Relaxed structures from a DFT study of these cases:
- a 2-atom Zn cluster on α-cristobalite SiO2(101) with 4.9 F per nm²
- a single Zn adatom on α-cristobalite SiO2(101) with 4.9 F per nm²
- a 3-atom Zn cluster on α-cristobalite SiO2(101) with 4.9 F per nm²
- a 4-atom Zn cluster on α-cristobalite SiO2(101) with 4.9 F per nm²
- a 5-atom Zn cluster on α-cristobalite SiO2(101) with 4.9 F per nm²
- a 6-atom Zn cluster on α-cristobalite SiO2(101) with 4.9 F per nm²

They can include metastable forms and reference structures, such as a clean host or a free molecule. Learned potentials proposed many of the starting structures, and made any amorphous part.

A slab (F8H8O56Si32Zn5), relaxed in rev-vdW-DF2 with the first 40 atoms held:
109
Lattice="12.8567 0 0 -2.0524 12.6918 0 0 0 26.7" pbc="T T F"
H 7.08 2.814 2
H 3.353 5.987 2
H -0.375 9.16 2
H 8.755 12.333 2
H 1.73 0.184 2.474
H 10.859 3.357 2.474
H 7.132 6.53 2.474
H 3.405 9.703 2.474
O 5.86 1.102 3.332
O 2.133 4.275 3.332
O 11.262 7.448 3.332
O 7.535 10.621 3.332
Si 6.589 2.542 3.355
Si 2.862 5.715 3.355
Si -0.866 8.888 3.355
Si 8.264 12.061 3.355
Si 2.254 0.294 3.843
O 9.267 0.518 3.774
Si 11.383 3.467 3.843
O 5.539 3.691 3.774
Si 7.656 6.64 3.843
O 1.812 6.864 3.774
Si 3.929 9.813 3.843
O 10.941 10.037 3.774
O 0 2.816 3.898
O 9.129 5.989 3.898
O 5.402 9.162 3.898
O 1.675 12.335 3.898
Si 5.232 0.017 4.345
O 2.383 1.84 4.29
Si 1.505 3.19 4.345
O 11.512 5.013 4.29
Si 10.634 6.363 4.345
O 7.785 8.186 4.29
Si 6.907 9.536 4.345
O 4.058 11.359 4.29
O 7.806 2.578 4.414
O 4.078 5.75 4.414
O 0.351 8.923 4.414
O 9.48 12.096 4.414
Si 9.105 1.715 4.865
O 10.416 2.674 4.892
Si 5.377 4.888 4.865
O 6.688 5.847 4.892
Si 1.65 8.061 4.865
O 2.961 9.02 4.892
Si 10.78 11.235 4.865
O -0.765 12.193 4.893
O 5.261 0.652 5.845
O 1.539 3.829 5.843
O 10.665 6.995 5.846
O 6.937 10.17 5.846
O 8.893 1.112 6.358
O 5.165 4.284 6.357
O 1.435 7.46 6.357
O 10.563 10.635 6.358
Si 4.692 0.368 7.338
O 0.229 2.084 7.302
Si 0.961 3.537 7.332
O 9.35 5.268 7.329
Si 10.094 6.714 7.339
O 5.632 8.44 7.335
Si 6.369 9.89 7.34
O 1.91 11.606 7.327
O 3.623 1.52 7.746
O -0.107 4.69 7.74
O 9.032 7.874 7.742
O 5.305 11.047 7.746
O 10.981 0.576 7.928
Si 9.51 1.261 7.859
O 7.25 3.744 7.929
Si 5.78 4.429 7.859
O 3.528 6.92 7.92
Si 2.054 7.599 7.858
O -0.2 10.097 7.92
Si -1.672 10.78 7.857
Si 12.496 0.983 8.336
O 9.68 2.821 8.282
Si 8.762 4.151 8.348
O 5.952 5.989 8.284
Si 5.038 7.323 8.347
O 2.22 9.157 8.291
Si 1.312 10.495 8.345
O -1.503 12.338 8.29
O 5.898 0.426 8.424
O 2.162 3.586 8.425
O 11.3 6.76 8.427
O 7.576 9.943 8.426
Si 3.47 2.72 8.834
Si -0.253 5.886 8.833
Si 8.879 9.07 8.834
Si 5.149 12.246 8.834
O 8.515 0.498 8.884
O 4.784 3.664 8.881
O 1.067 6.821 8.879
O 10.199 10.005 8.882
F 12.548 1.602 9.795
F 8.799 4.736 9.821
F 5.068 7.904 9.822
F 1.346 11.091 9.815
F 3.258 2.115 10.277
F -0.467 5.271 10.273
F 8.667 8.452 10.274
F 4.929 11.641 10.277
Zn -0.555 8.793 11.803
Zn 8.235 12.024 11.893
Zn 10.632 10.963 12.456
Zn 12.159 0.83 13.123
Zn 8.895 11.479 14.431

A slab (F8H8O56Si32Zn6), relaxed in r2SCAN+rVV10 with the first 40 atoms held:
110
Lattice="12.8567 0 0 -2.0524 12.6918 0 0 0 26.7" pbc="T T F"
H 7.08 2.814 2
H 3.353 5.987 2
H -0.375 9.16 2
H 8.755 12.333 2
H 1.73 0.184 2.474
H 10.859 3.357 2.474
H 7.132 6.53 2.474
H 3.405 9.703 2.474
O 5.86 1.102 3.332
O 2.133 4.275 3.332
O 11.262 7.448 3.332
O 7.535 10.621 3.332
Si 6.589 2.542 3.355
Si 2.862 5.715 3.355
Si -0.866 8.888 3.355
Si 8.264 12.061 3.355
Si 2.254 0.294 3.843
O 9.267 0.518 3.774
Si 11.383 3.467 3.843
O 5.539 3.691 3.774
Si 7.656 6.64 3.843
O 1.812 6.864 3.774
Si 3.929 9.813 3.843
O 10.941 10.037 3.774
O 0 2.816 3.898
O 9.129 5.989 3.898
O 5.402 9.162 3.898
O 1.675 12.335 3.898
Si 5.232 0.017 4.345
O 2.383 1.84 4.29
Si 1.505 3.19 4.345
O 11.512 5.013 4.29
Si 10.634 6.363 4.345
O 7.785 8.186 4.29
Si 6.907 9.536 4.345
O 4.058 11.359 4.29
O 7.806 2.578 4.414
O 4.078 5.75 4.414
O 0.351 8.923 4.414
O 9.48 12.096 4.414
Si 9.103 1.718 4.846
Si 5.376 4.891 4.846
Si 1.649 8.065 4.844
Si 10.778 11.238 4.845
O 10.407 2.673 4.866
O 6.68 5.846 4.866
O 2.952 9.02 4.865
O -0.775 12.192 4.864
O 5.261 0.643 5.836
O 1.524 3.818 5.833
O 10.661 6.989 5.835
O 6.939 10.161 5.835
O 8.902 1.122 6.332
O 5.171 4.297 6.331
O 1.448 7.472 6.328
O 10.584 10.648 6.333
Si 4.699 0.362 7.321
O 0.236 2.092 7.315
Si 0.964 3.536 7.32
O 9.359 5.269 7.309
Si 10.098 6.707 7.321
O 5.632 8.446 7.31
Si 6.377 9.882 7.32
O 1.904 11.615 7.307
O 3.65 1.518 7.731
O -0.093 4.681 7.735
O 9.046 7.859 7.73
O 5.328 11.041 7.722
Si 9.503 1.271 7.827
Si 5.778 4.445 7.823
Si 2.051 7.611 7.822
Si -1.679 10.791 7.829
O 10.973 0.61 7.905
O 7.246 3.78 7.894
O 3.523 6.955 7.896
O -0.205 10.134 7.915
O 9.648 2.824 8.246
O 5.925 5.997 8.244
O 2.193 9.166 8.249
Si 12.482 0.988 8.319
Si 8.755 4.16 8.307
Si 5.032 7.334 8.309
Si 1.308 10.505 8.307
O -1.536 12.341 8.264
O 5.902 0.393 8.395
O 2.183 3.583 8.376
O 11.305 6.744 8.391
O 7.581 9.916 8.393
O 8.512 0.498 8.832
Si 3.485 2.731 8.787
O 4.79 3.668 8.83
Si -0.246 5.892 8.796
O 1.063 6.825 8.814
Si 8.887 9.063 8.797
O 10.191 10.003 8.823
Si 5.164 12.239 8.793
F 12.525 1.576 9.775
F 8.794 4.737 9.769
F 5.078 7.912 9.769
F 1.374 11.093 9.775
F 3.267 2.142 10.223
F -0.445 5.305 10.234
F 8.684 8.468 10.23
F 4.961 11.636 10.225
Zn 1.929 8.142 11.805
Zn -0.321 9.413 11.895
Zn 10.75 11.258 11.927
Zn 4.717 0.218 12.557
Zn 0.141 12.307 12.562
Zn 2.193 10.416 12.922

A slab (F8H8O56Si32Zn6), relaxed in r2SCAN+rVV10 with the first 40 atoms held:
110
Lattice="12.8567 0 0 -2.0524 12.6918 0 0 0 26.7" pbc="T T F"
H 7.08 2.814 2
H 3.353 5.987 2
H -0.375 9.16 2
H 8.755 12.333 2
H 1.73 0.184 2.474
H 10.859 3.357 2.474
H 7.132 6.53 2.474
H 3.405 9.703 2.474
O 5.86 1.102 3.332
O 2.133 4.275 3.332
O 11.262 7.448 3.332
O 7.535 10.621 3.332
Si 6.589 2.542 3.355
Si 2.862 5.715 3.355
Si -0.866 8.888 3.355
Si 8.264 12.061 3.355
Si 2.254 0.294 3.843
O 9.267 0.518 3.774
Si 11.383 3.467 3.843
O 5.539 3.691 3.774
Si 7.656 6.64 3.843
O 1.812 6.864 3.774
Si 3.929 9.813 3.843
O 10.941 10.037 3.774
O 0 2.816 3.898
O 9.129 5.989 3.898
O 5.402 9.162 3.898
O 1.675 12.335 3.898
Si 5.232 0.017 4.345
O 2.383 1.84 4.29
Si 1.505 3.19 4.345
O 11.512 5.013 4.29
Si 10.634 6.363 4.345
O 7.785 8.186 4.29
Si 6.907 9.536 4.345
O 4.058 11.359 4.29
O 7.806 2.578 4.414
O 4.078 5.75 4.414
O 0.351 8.923 4.414
O 9.48 12.096 4.414
Si 9.105 1.719 4.846
Si 5.377 4.892 4.846
Si 1.649 8.065 4.846
Si 10.778 11.238 4.846
O 10.408 2.674 4.866
O 6.68 5.847 4.866
O 2.953 9.019 4.866
O -0.774 12.192 4.866
O 5.262 0.643 5.835
O 1.544 3.827 5.83
O 10.66 6.989 5.835
O 6.931 10.163 5.834
O 8.909 1.129 6.332
O 5.176 4.297 6.332
O 1.444 7.473 6.331
O 10.573 10.649 6.332
Si 4.701 0.362 7.321
O 0.231 2.095 7.265
Si 0.969 3.534 7.306
O 9.342 5.285 7.31
Si 10.094 6.716 7.321
O 5.629 8.456 7.321
Si 6.376 9.89 7.325
O 1.911 11.616 7.312
O 3.65 1.52 7.723
O -0.084 4.684 7.716
O 9.057 7.878 7.731
O 5.332 11.05 7.734
Si 9.501 1.288 7.83
Si 5.772 4.45 7.828
Si 2.047 7.617 7.825
Si -1.676 10.792 7.825
O 10.974 0.63 7.911
O 7.241 3.787 7.913
O 3.518 6.96 7.894
O -0.204 10.137 7.888
O 9.651 2.843 8.239
O 5.917 6.003 8.243
O -1.533 12.349 8.242
Si 12.493 0.996 8.282
Si 8.751 4.173 8.315
Si 5.026 7.34 8.313
O 2.186 9.168 8.253
Si 1.302 10.51 8.312
O 5.904 0.403 8.392
O 2.165 3.558 8.388
O 11.308 6.737 8.386
O 7.59 9.925 8.384
O 8.503 0.52 8.825
Si 3.483 2.723 8.787
O 4.774 3.678 8.828
Si -0.241 5.888 8.782
O 1.06 6.829 8.824
Si 8.894 9.078 8.804
O 10.204 10.008 8.831
Si 5.163 12.252 8.801
F 12.585 1.622 9.731
F 8.806 4.751 9.776
F 5.06 7.907 9.778
F 1.338 11.091 9.771
F 3.276 2.126 10.224
F -0.442 5.279 10.215
F 8.687 8.469 10.232
F 4.959 11.661 10.237
Zn 8.599 12.053 11.333
Zn 10.522 1.78 12.125
Zn -0.003 0.016 12.42
Zn 10.95 4.218 12.809
Zn 0.258 2.821 12.878
Zn 2.222 1.155 12.992

A slab (F8H8O56Si32Zn6), relaxed in r2SCAN+rVV10 with the first 40 atoms held:
110
Lattice="12.8567 0 0 -2.0524 12.6918 0 0 0 26.7" pbc="T T F"
H 7.08 2.814 2
H 3.353 5.987 2
H -0.375 9.16 2
H 8.755 12.333 2
H 1.73 0.184 2.474
H 10.859 3.357 2.474
H 7.132 6.53 2.474
H 3.405 9.703 2.474
O 5.86 1.102 3.332
O 2.133 4.275 3.332
O 11.262 7.448 3.332
O 7.535 10.621 3.332
Si 6.589 2.542 3.355
Si 2.862 5.715 3.355
Si -0.866 8.888 3.355
Si 8.264 12.061 3.355
Si 2.254 0.294 3.843
O 9.267 0.518 3.774
Si 11.383 3.467 3.843
O 5.539 3.691 3.774
Si 7.656 6.64 3.843
O 1.812 6.864 3.774
Si 3.929 9.813 3.843
O 10.941 10.037 3.774
O 0 2.816 3.898
O 9.129 5.989 3.898
O 5.402 9.162 3.898
O 1.675 12.335 3.898
Si 5.232 0.017 4.345
O 2.383 1.84 4.29
Si 1.505 3.19 4.345
O 11.512 5.013 4.29
Si 10.634 6.363 4.345
O 7.785 8.186 4.29
Si 6.907 9.536 4.345
O 4.058 11.359 4.29
O 7.806 2.578 4.414
O 4.078 5.75 4.414
O 0.351 8.923 4.414
O 9.48 12.096 4.414
Si 9.103 1.719 4.846
Si 5.376 4.891 4.845
Si 1.65 8.065 4.847
Si 10.779 11.238 4.845
O 10.408 2.673 4.866
O 6.68 5.846 4.866
O 2.953 9.02 4.866
O -0.774 12.193 4.865
O 5.264 0.655 5.83
O 1.539 3.815 5.834
O 10.658 6.992 5.834
O 6.936 10.165 5.834
O 8.899 1.125 6.331
O 5.168 4.294 6.328
O 1.454 7.482 6.339
O 10.582 10.644 6.33
Si 4.696 0.369 7.311
O 0.219 2.115 7.317
Si 0.972 3.545 7.32
O 9.359 5.278 7.315
Si 10.098 6.716 7.322
O 5.628 8.447 7.298
Si 6.371 9.883 7.318
O 1.906 11.62 7.277
O 3.646 1.52 7.727
O -0.066 4.715 7.711
O 9.049 7.87 7.733
O 5.323 11.04 7.726
Si 9.502 1.276 7.824
Si 5.775 4.443 7.82
Si 2.051 7.629 7.836
Si -1.682 10.802 7.827
O 10.971 0.615 7.901
O 7.246 3.784 7.889
O 3.521 6.972 7.921
O -0.208 10.146 7.91
O 9.646 2.829 8.243
O 5.92 5.997 8.233
O -1.533 12.357 8.234
Si 12.48 0.998 8.313
Si 8.753 4.164 8.308
Si 5.039 7.339 8.309
O 2.187 9.184 8.262
Si 1.304 10.526 8.295
O 5.901 0.398 8.383
O 2.181 3.575 8.389
O 11.312 6.756 8.383
O 7.574 9.915 8.391
O 8.509 0.502 8.828
Si 3.486 2.724 8.795
O 4.789 3.666 8.828
Si -0.243 5.903 8.791
O 1.061 6.847 8.838
Si 8.886 9.073 8.8
O 10.178 10.027 8.819
Si 5.159 12.246 8.787
F 1.379 11.156 9.74
F 12.522 1.568 9.776
F 8.786 4.735 9.772
F 5.12 7.92 9.767
F 3.287 2.126 10.229
F -0.456 5.274 10.21
F 8.688 8.486 10.237
F 4.951 11.659 10.227
Zn 0.106 8.631 11.749
Zn -1.124 10.915 11.787
Zn 2.931 9.112 11.968
Zn 1.884 6.756 12.083
Zn 1.152 11.003 12.982
Zn 3.754 11.229 13.252

A slab (F8H8O56Si32Zn6), relaxed in r2SCAN+rVV10 with the first 40 atoms held:
110
Lattice="12.8567 0 0 -2.0524 12.6918 0 0 0 26.7" pbc="T T F"
H 7.08 2.814 2
H 3.353 5.987 2
H -0.375 9.16 2
H 8.755 12.333 2
H 1.73 0.184 2.474
H 10.859 3.357 2.474
H 7.132 6.53 2.474
H 3.405 9.703 2.474
O 5.86 1.102 3.332
O 2.133 4.275 3.332
O 11.262 7.448 3.332
O 7.535 10.621 3.332
Si 6.589 2.542 3.355
Si 2.862 5.715 3.355
Si -0.866 8.888 3.355
Si 8.264 12.061 3.355
Si 2.254 0.294 3.843
O 9.267 0.518 3.774
Si 11.383 3.467 3.843
O 5.539 3.691 3.774
Si 7.656 6.64 3.843
O 1.812 6.864 3.774
Si 3.929 9.813 3.843
O 10.941 10.037 3.774
O 0 2.816 3.898
O 9.129 5.989 3.898
O 5.402 9.162 3.898
O 1.675 12.335 3.898
Si 5.232 0.017 4.345
O 2.383 1.84 4.29
Si 1.505 3.19 4.345
O 11.512 5.013 4.29
Si 10.634 6.363 4.345
O 7.785 8.186 4.29
Si 6.907 9.536 4.345
O 4.058 11.359 4.29
O 7.806 2.578 4.414
O 4.078 5.75 4.414
O 0.351 8.923 4.414
O 9.48 12.096 4.414
Si 9.104 1.719 4.843
Si 5.377 4.892 4.846
Si 1.649 8.065 4.845
Si 10.778 11.238 4.846
O 10.408 2.674 4.866
O 6.68 5.847 4.865
O 2.953 9.02 4.866
O -0.774 12.192 4.865
O 5.257 0.644 5.835
O 1.533 3.817 5.835
O 10.67 7.001 5.83
O 6.936 10.162 5.835
O 8.902 1.123 6.327
O 5.177 4.299 6.332
O 1.447 7.47 6.33
O 10.573 10.647 6.332
Si 4.7 0.367 7.324
O 0.239 2.099 7.316
Si 0.976 3.538 7.322
O 9.356 5.271 7.263
Si 10.098 6.708 7.309
O 5.621 8.453 7.309
Si 6.372 9.883 7.32
O 1.898 11.627 7.317
O 3.662 1.529 7.738
O -0.075 4.691 7.731
O 9.05 7.86 7.725
O 5.33 11.043 7.729
Si 9.51 1.278 7.817
Si 5.776 4.457 7.827
Si 2.045 7.622 7.825
Si -1.681 10.791 7.825
O 10.98 0.62 7.896
O 7.247 3.796 7.906
O 3.514 6.959 7.907
O -0.211 10.13 7.896
O 9.649 2.834 8.228
O 5.922 6.011 8.241
O 2.19 9.176 8.241
Si 12.489 0.991 8.315
Si 8.763 4.174 8.284
Si 5.024 7.342 8.311
Si 1.297 10.51 8.311
O -1.536 12.342 8.252
O 5.913 0.397 8.387
O 2.184 3.58 8.388
O 11.298 6.731 8.387
O 7.581 9.911 8.389
O 8.527 0.494 8.822
Si 3.492 2.734 8.801
O 4.784 3.688 8.832
Si -0.243 5.896 8.793
O 1.05 6.85 8.828
Si 8.889 9.063 8.792
O 10.188 10.011 8.828
Si 5.168 12.246 8.795
F 8.845 4.798 9.728
F 12.532 1.569 9.777
F 5.071 7.919 9.772
F 1.337 11.079 9.775
F 3.279 2.146 10.236
F -0.444 5.308 10.232
F 8.69 8.469 10.228
F 4.982 11.65 10.232
Zn 9.368 1.751 11.625
Zn 6.689 2.332 11.569
Zn 7.397 4.696 12.49
Zn 10.317 4.04 12.957
Zn 11.123 1.663 13.476
Zn 8.355 2.57 13.825

A slab (F8H8O56Si32Zn6), relaxed in r2SCAN+rVV10 with the first 40 atoms held:
110
Lattice="12.8567 0 0 -2.0524 12.6918 0 0 0 26.7" pbc="T T F"
H 7.08 2.814 2
H 3.353 5.987 2
H -0.375 9.16 2
H 8.755 12.333 2
H 1.73 0.184 2.474
H 10.859 3.357 2.474
H 7.132 6.53 2.474
H 3.405 9.703 2.474
O 5.86 1.102 3.332
O 2.133 4.275 3.332
O 11.262 7.448 3.332
O 7.535 10.621 3.332
Si 6.589 2.542 3.355
Si 2.862 5.715 3.355
Si -0.866 8.888 3.355
Si 8.264 12.061 3.355
Si 2.254 0.294 3.843
O 9.267 0.518 3.774
Si 11.383 3.467 3.843
O 5.539 3.691 3.774
Si 7.656 6.64 3.843
O 1.812 6.864 3.774
Si 3.929 9.813 3.843
O 10.941 10.037 3.774
O 0 2.816 3.898
O 9.129 5.989 3.898
O 5.402 9.162 3.898
O 1.675 12.335 3.898
Si 5.232 0.017 4.345
O 2.383 1.84 4.29
Si 1.505 3.19 4.345
O 11.512 5.013 4.29
Si 10.634 6.363 4.345
O 7.785 8.186 4.29
Si 6.907 9.536 4.345
O 4.058 11.359 4.29
O 7.806 2.578 4.414
O 4.078 5.75 4.414
O 0.351 8.923 4.414
O 9.48 12.096 4.414
Si 9.103 1.719 4.845
Si 5.376 4.892 4.845
Si 1.649 8.065 4.846
Si 10.779 11.239 4.847
O 10.408 2.672 4.867
O 6.68 5.846 4.867
O 2.954 9.018 4.866
O -0.774 12.193 4.866
O 5.266 0.648 5.833
O 1.544 3.819 5.832
O 10.665 6.986 5.836
O 6.933 10.162 5.834
O 8.893 1.128 6.331
O 5.173 4.299 6.33
O 1.445 7.477 6.334
O 10.58 10.661 6.34
Si 4.704 0.353 7.316
O 0.236 2.081 7.271
Si 0.972 3.522 7.31
O 9.351 5.271 7.301
Si 10.103 6.702 7.322
O 5.641 8.441 7.313
Si 6.374 9.881 7.322
O 1.923 11.601 7.285
O 3.649 1.501 7.731
O -0.081 4.674 7.715
O 9.057 7.861 7.725
O 5.327 11.036 7.734
Si 9.497 1.275 7.824
Si 5.771 4.442 7.826
Si 2.046 7.614 7.829
Si -1.678 10.798 7.838
O 10.968 0.615 7.884
O 7.242 3.784 7.902
O 3.52 6.961 7.891
O -0.203 10.153 7.91
O 9.643 2.827 8.244
O 5.914 5.994 8.25
Si 12.474 1.001 8.295
Si 8.753 4.164 8.307
Si 5.027 7.335 8.312
O 2.184 9.164 8.267
Si 1.313 10.514 8.309
O -1.551 12.349 8.28
O 5.909 0.392 8.389
O 2.173 3.549 8.388
O 11.311 6.723 8.392
O 7.593 9.922 8.377
O 8.512 0.498 8.83
Si 3.485 2.708 8.793
O 4.78 3.66 8.824
Si -0.238 5.871 8.791
O 1.068 6.809 8.821
Si 8.89 9.063 8.792
O 10.195 10.001 8.83
Si 5.164 12.238 8.801
F 12.515 1.64 9.733
F 1.386 11.143 9.749
F 8.796 4.748 9.766
F 5.066 7.909 9.774
F 3.288 2.12 10.233
F -0.432 5.246 10.214
F 8.658 8.46 10.22
F 4.961 11.652 10.238
Zn 9.39 11.705 11.706
Zn 0.569 8.548 11.829
Zn 1.226 0.012 12.122
Zn -1.43 10.145 12.121
Zn 11.065 7.569 12.277
Zn -0.502 8.864 14.121

A slab (F8H8O56Si32Zn6), relaxed in r2SCAN+rVV10 with the first 40 atoms held:
110
Lattice="12.8567 0 0 -2.0524 12.6918 0 0 0 26.7" pbc="T T F"
H 7.08 2.814 2
H 3.353 5.987 2
H -0.375 9.16 2
H 8.755 12.333 2
H 1.73 0.184 2.474
H 10.859 3.357 2.474
H 7.132 6.53 2.474
H 3.405 9.703 2.474
O 5.86 1.102 3.332
O 2.133 4.275 3.332
O 11.262 7.448 3.332
O 7.535 10.621 3.332
Si 6.589 2.542 3.355
Si 2.862 5.715 3.355
Si -0.866 8.888 3.355
Si 8.264 12.061 3.355
Si 2.254 0.294 3.843
O 9.267 0.518 3.774
Si 11.383 3.467 3.843
O 5.539 3.691 3.774
Si 7.656 6.64 3.843
O 1.812 6.864 3.774
Si 3.929 9.813 3.843
O 10.941 10.037 3.774
O 0 2.816 3.898
O 9.129 5.989 3.898
O 5.402 9.162 3.898
O 1.675 12.335 3.898
Si 5.232 0.017 4.345
O 2.383 1.84 4.29
Si 1.505 3.19 4.345
O 11.512 5.013 4.29
Si 10.634 6.363 4.345
O 7.785 8.186 4.29
Si 6.907 9.536 4.345
O 4.058 11.359 4.29
O 7.806 2.578 4.414
O 4.078 5.75 4.414
O 0.351 8.923 4.414
O 9.48 12.096 4.414
Si 9.103 1.719 4.845
Si 5.376 4.891 4.845
Si 1.65 8.066 4.846
Si 10.779 11.238 4.847
O 10.408 2.673 4.866
O 6.68 5.846 4.866
O 2.954 9.02 4.865
O -0.774 12.193 4.865
O 5.259 0.649 5.833
O 1.54 3.814 5.834
O 10.662 6.988 5.836
O 6.936 10.172 5.83
O 8.897 1.126 6.33
O 5.171 4.296 6.33
O 1.451 7.482 6.336
O 10.583 10.646 6.334
Si 4.691 0.366 7.316
O 0.22 2.11 7.313
Si 0.97 3.542 7.317
O 9.351 5.278 7.311
Si 10.097 6.712 7.322
O 5.626 8.448 7.283
Si 6.366 9.886 7.311
O 1.896 11.621 7.29
O 3.647 1.524 7.731
O -0.073 4.709 7.702
O 9.053 7.872 7.727
O 5.317 11.04 7.723
Si 9.497 1.276 7.824
Si 5.772 4.447 7.823
Si 2.046 7.631 7.833
Si -1.684 10.801 7.833
O 10.968 0.617 7.899
O 7.241 3.786 7.901
O 3.518 6.975 7.917
O -0.212 10.144 7.924
O 9.642 2.829 8.244
O 5.919 6.003 8.233
O -1.541 12.355 8.248
Si 12.476 0.998 8.312
Si 8.751 4.165 8.311
Si 5.037 7.344 8.298
O 2.185 9.183 8.264
Si 1.301 10.526 8.313
O 5.898 0.396 8.387
O 2.174 3.576 8.39
O 11.303 6.742 8.394
O 7.571 9.919 8.382
O 8.507 0.499 8.827
Si 3.483 2.729 8.798
O 4.783 3.675 8.83
Si -0.242 5.895 8.787
O 1.055 6.846 8.829
Si 8.879 9.075 8.792
O 10.172 10.028 8.828
Si 5.156 12.243 8.789
F 12.515 1.576 9.773
F 8.796 4.742 9.773
F 5.121 7.94 9.752
F 1.382 11.145 9.757
F 3.282 2.136 10.233
F -0.437 5.256 10.205
F 8.658 8.481 10.225
F 4.956 11.65 10.226
Zn 2.642 6.373 11.758
Zn -1.018 10.003 11.888
Zn 0.799 8.181 12.103
Zn 3.238 9.173 12.072
Zn 11.128 7.534 12.291
Zn -0.533 8.898 14.147

A slab (F8H8O56Si32Zn6), relaxed in r2SCAN+rVV10 with the first 40 atoms held:
110
Lattice="12.8567 0 0 -2.0524 12.6918 0 0 0 26.7" pbc="T T F"
H 7.08 2.814 2
H 3.353 5.987 2
H -0.375 9.16 2
H 8.755 12.333 2
H 1.73 0.184 2.474
H 10.859 3.357 2.474
H 7.132 6.53 2.474
H 3.405 9.703 2.474
O 5.86 1.102 3.332
O 2.133 4.275 3.332
O 11.262 7.448 3.332
O 7.535 10.621 3.332
Si 6.589 2.542 3.355
Si 2.862 5.715 3.355
Si -0.866 8.888 3.355
Si 8.264 12.061 3.355
Si 2.254 0.294 3.843
O 9.267 0.518 3.774
Si 11.383 3.467 3.843
O 5.539 3.691 3.774
Si 7.656 6.64 3.843
O 1.812 6.864 3.774
Si 3.929 9.813 3.843
O 10.941 10.037 3.774
O 0 2.816 3.898
O 9.129 5.989 3.898
O 5.402 9.162 3.898
O 1.675 12.335 3.898
Si 5.232 0.017 4.345
O 2.383 1.84 4.29
Si 1.505 3.19 4.345
O 11.512 5.013 4.29
Si 10.634 6.363 4.345
O 7.785 8.186 4.29
Si 6.907 9.536 4.345
O 4.058 11.359 4.29
O 7.806 2.578 4.414
O 4.078 5.75 4.414
O 0.351 8.923 4.414
O 9.48 12.096 4.414
Si 9.104 1.718 4.846
Si 5.376 4.892 4.846
Si 1.65 8.066 4.844
Si 10.779 11.239 4.845
O 10.408 2.673 4.866
O 6.68 5.846 4.866
O 2.953 9.021 4.866
O -0.773 12.193 4.866
O 5.262 0.643 5.836
O 1.526 3.819 5.833
O 10.661 6.991 5.834
O 6.939 10.163 5.834
O 8.903 1.124 6.332
O 5.172 4.298 6.33
O 1.449 7.473 6.328
O 10.582 10.648 6.331
Si 4.701 0.366 7.322
O 0.239 2.092 7.311
Si 0.966 3.536 7.32
O 9.359 5.271 7.305
Si 10.099 6.708 7.32
O 5.631 8.448 7.305
Si 6.375 9.883 7.319
O 1.905 11.62 7.311
O 3.654 1.522 7.731
O -0.089 4.682 7.735
O 9.047 7.861 7.728
O 5.33 11.043 7.723
Si 9.506 1.274 7.826
Si 5.78 4.448 7.822
Si 2.053 7.612 7.822
Si -1.681 10.793 7.828
O 10.976 0.614 7.9
O 7.248 3.784 7.892
O 3.526 6.958 7.894
O -0.208 10.137 7.91
O 9.649 2.827 8.243
O 5.926 6.001 8.24
O 2.193 9.167 8.245
Si 12.484 0.992 8.317
Si 8.757 4.162 8.306
Si 5.034 7.337 8.308
Si 1.306 10.504 8.303
O -1.536 12.343 8.26
O 5.907 0.394 8.393
O 2.185 3.582 8.376
O 11.308 6.743 8.387
O 7.581 9.915 8.389
O 8.515 0.499 8.831
Si 3.488 2.733 8.788
O 4.792 3.672 8.829
Si -0.245 5.892 8.798
O 1.064 6.823 8.812
Si 8.886 9.062 8.797
O 10.186 10.007 8.818
Si 5.167 12.241 8.794
F 12.528 1.583 9.772
F 8.796 4.74 9.767
F 5.083 7.916 9.768
F 1.369 11.09 9.77
F 3.272 2.145 10.224
F -0.442 5.304 10.235
F 8.682 8.47 10.231
F 4.963 11.639 10.226
Zn 1.963 8.155 11.749
Zn -0.298 9.413 11.881
Zn 10.784 11.277 11.865
Zn 4.744 0.221 12.538
Zn 0.169 12.316 12.541
Zn 2.227 10.42 12.885
